Computed values

Within r2SCAN, CaLaAlTiO6 [Pc] is found to have a bulk modulus of 198 GPa. Within r2SCAN, H$_\text{i}$ in LaPt$_{4}$B [P6/mmm] is found to have a binding energy of one added H atom of -0.22 eV, a volume that one added H atom takes up of 3.5 Å³ and a change of the cell's net moment with one H atom added of 0.00 μB. Within r2SCAN+U, layered LiCrO2 [R-3m] is found to have a bulk modulus of 139 GPa. In experiments on LiCrO2 (R-3m), the bulk modulus is 161 GPa. Within r2SCAN, the (112) surface of ZrNi2Si2 [I4/mmm] (no spin) is found to have a work function of 4.7 eV. monoclinic distrontium silicate was studied in r2SCAN+rVV10, where its density equals 4.60 g/cm³, its energy above competing phases equals -64 meV/atom and its cohesive energy equals 6.23 eV/atom. When Sr2SiO4 (phase not stated) is measured, the density is 4.5 g/cm³. Within r2SCAN, Li6O(AsO4)Cl [F-43m] is found to have a density of 2.63 g/cm³, an energy above competing phases of 21 meV/atom and a cohesive energy of 4.18 eV/atom. Co$_{10}$Ni$_{3}$Si$_{30}$ [R$\bar{3}$m] was studied in r2SCAN, where its density equals 4.62 g/cm³, its energy above competing phases equals 33 meV/atom, its cohesive energy equals 5.03 eV/atom and its states at Fermi level equals 0.27 per eV per atom. Within r2SCAN, Sc$_{5}$Ge$_{3}$ [P6$_{3}$/mcm] is found to have a volume of 20 Å³ per atom. The (0001) facet of Au$_{2}$Ti$_{7}$N$_{6}$ [P$\bar{3}$m1] was studied in r2SCAN, where its surface energy equals 1.0 J/m². Within r2SCANh, In$_{12}$Ga$_{11}$Si$_{2}$P$_{23}$ [P1] is found to have a net moment of 0.0 μB per atom. Within r2SCAN, H$_\text{i}$ in Ti$_{8}$Fe$_{8}$Co$_{15}$ [F$\bar{4}$3m] is found to have a binding energy of one added H atom of 0.32 eV, a volume that one added H atom takes up of 1.8 Å³, a change of the cell's net moment with one H atom added of 0.79 μB and a net moment lost on adding one H atom of -0.79 μB. KCuHfSe3 [P21/m] was studied in r2SCAN, where its density equals 5.68 g/cm³, its energy above competing phases equals 43 meV/atom and its cohesive energy equals 4.37 eV/atom. Zn2PN3 [Cmc21] was studied in r2SCAN, where its density equals 5.40 g/cm³, its energy above competing phases equals -202 meV/atom and its cohesive energy equals 4.00 eV/atom. La$_{2}$Th [P6/mmm] was studied in r2SCAN+rVV10, where its volume equals 34 Å³ per atom. Within r2SCAN, Rb$_{3}$Ac$_{2}$AuS$_{4}$ [R$\bar{3}$m] is found to have a density of 5.01 g/cm³, an energy above competing phases of 21 meV/atom and a cohesive energy of 4.23 eV/atom. Va$_\text{O}^{0}$ in LaCu$_{3}$Ni$_{4}$O$_{12}$ [Im$\bar{3}$] was studied in r2SCAN, where its change of the net moment by a vacancy equals 1.99 μB. Within r2SCAN, the (1 0 0) facet of Ba$_{2}$Pt$_{3}$O$_{8}$ [C2/m] is found to have an ionization potential of 1.8 eV. Na$_{8}$GdGa$_{5}$Ge$_{6}$O$_{24}$(BH$_{4}$)$_{2}$ [P$\bar{4}$] was studied in PBE0, where its computed least direct gap equals 6.21 eV, its density equals 3.26 g/cm³ and its energy above competing phases equals 103 meV/atom. Within r2SCAN, dichromium carbide [Pnnm] is found to have a volume of 11 Å³ per atom. Within r2SCAN+rVV10, the (0 0 1) facet of yttrium monosilicide [I4$_{1}$/amd] is found to have a surface energy of 1.2 J/m². TiNb$_{3}$Re$_{2}$B$_{4}$ [Amm2] was studied in LDA, where its energy of formation equals -0.8 eV per atom. He$_\text{i}$ in Na$_{3}$CrO$_{4}$ [Pmn2$_{1}$] was studied in r2SCAN, where its change of the cell's net moment with one He atom added equals 0.00 μB. Sc$_{4}$Ti$_{9}$C$_{11}$ [R$\bar{3}$m] was studied in r2SCAN, where its volume equals 12 Å³ per atom. Within r2SCAN+rVV10, Rb$_{15}$LiAg$_{8}$Tb$_{8}$Cl$_{48}$ [Fmm2] is found to have a density of 3.61 g/cm³ and an energy above competing phases of 41 meV/atom.